First-principles data

Q: What does r2SCAN+SOC give for V4Pd (Fmmm) (at 4 GPa)?
A: The average DOS within approximately ±0.2 eV of the Fermi level is 1.161 states/eV per atom.

Q: What does PBEsol+SOC give for orthorhombic Sc₂Ir₂Zn (Immm, #71)?
A: The average DOS within approximately ±0.2 eV of the Fermi level is 0.548 states/eV per atom.

Q: What does PBEsol give for hexagonal MgSnSe₂ (P-6m2, #187) (at the lattice parameters of MgZnSe₂)?
A: The average DOS within approximately ±0.2 eV of the Fermi level is 0.079 states/eV per atom, the single-crystal elastic constant C11 is 126.5 GPa, the single-crystal elastic constant C12 is 182.1 GPa, the single-crystal elastic constant C13 is 35.80 GPa, the single-crystal elastic constant C33 is 159.5 GPa and the single-crystal elastic constant C44 is 10.92 GPa.

Q: What does rMS-RPBEl give for FePt2Ni (P4/mmm) (-1.5% biaxial strain in the (001) plane)?
A: The average DOS within approximately ±0.2 eV of the Fermi level is 0.643 states/eV per atom, the average v_F is 4.242 10⁵ m/s, the spin polarization near E_F is -53.98 %, the maximum site-projected spin moment is 3.330 Bohr magnetons, the E_strain is 6.937 meV/atom and the average in-plane normal stress (+ tensile, − compressive) is -5.528 GPa.